First-principles data

HSE06-D3(BJ)//r²SCAN+rVV10 run on α-cristobalite SiO2(101) with 4.9 single silanols per nm², reaction O-Co(iPr-amd)* + N2H4 → O-Co(NHNH2)* + HiPr-amd (co-reactant's ligand exchange; following O-H* + Co(iPr-amd)2 → O-Co(iPr-amd)* + HiPr-amd; the grafted Co is bonded to one O and one OH of the surface; iPr-amd = N,N'-diisopropylacetamidinato), 1.63 nm² cell (remark: r2SCAN+rVV10 missed its lab check on barriers; the reference surface isn't in its lowest form; the reference surface relaxed to a lower form) finished: activation barrier (from the adsorbed state) = 0.44 eV, transition-state energy (relative to the separated reactants) = -0.85 eV, reverse barrier (from the adsorbed products) = 0.23 eV, overall barrier (largest rise from any state to a later one, desorption included) = 1.96 eV
r²SCAN run on 4H-SiC [P63mc], As on Si's site next to vanadium (V, which isn't a vacancy) on Si's site, in its lowest form at each charge (remark: not checked against measurements) finished: relaxation volume (charge 0) = 7.9 Å³, slope of the formation energy with tensile biaxial strain in the (001) plane (charge 0) = -231 meV/%, slope of the formation energy with tensile strain under uniaxial stress along [100] (charge 0, minimum over orientations) = -93 meV/%, slope of the formation energy with tensile strain under uniaxial stress along [100] (charge 0, maximum over orientations) = -92 meV/%